Simulation summary

HSE06 hybrid DFT run on c-silicon, Zn-C pair (Zn_Si–C_i), charge -1, spin 1/2, about C2v symmetry, nucleus: Si with 4 Si at 2.33 to 2.36 Å, 3.19 Å from the atom with the most spin, mean of 4 alike (remark: a lower, rearranged state exists; the isotropic part lacks core polarization) finished: principal ²⁹Si hyperfine value (smallest in size) = -34.6 MHz, principal ²⁹Si hyperfine value (middle in size) = -35.9 MHz, principal ²⁹Si hyperfine value (largest in size) = -45.1 MHz